Calculated properties

We ran r2SCAN + spin-orbit coupling on NH4B11O16(OH)2 [C2/c] and found that its valence-band spin-splitting energy is 0.00 meV, its spin-splitting coefficient α_VB is 0.00 eV Å, its conduction-electron spin splitting is 0.00 meV and its spin-splitting coefficient α_CB is 0.00 eV Å.
We ran r2SCAN+rVV10 on C7H8CuN4S2 [#2] and found that its V_zz at the Cu nucleus is -4.93 ×10²¹ V/m², its asymmetry parameter η of the Cu EFG tensor is 0.94, its absolute value of eQV_zz/h at the copper nucleus is 26.2 MHz and its frequency of the uppermost Cu NQR line is 14.9 MHz.
We ran r2SCAN meta-GGA on Ga2PdRuLi4 [#115] and found that its mean atoms-in-molecules (AIM) charge on Li is 0.84 e, its mean atoms-in-molecules (AIM) charge on Ru is -1.37 e, its mean atoms-in-molecules (AIM) charge on Pd is -1.30 e and its mean atoms-in-molecules (AIM) charge on Ga is -0.34 e.
When ordered YMg0.75Zn0.25 [#123] is calculated with r2SCAN meta-GGA, the mean atoms-in-molecules (AIM) charge on Y is 1.12 e, the mean atoms-in-molecules (AIM) charge on Mg is -0.88 e and the mean atoms-in-molecules (AIM) charge on Zn is -1.82 e.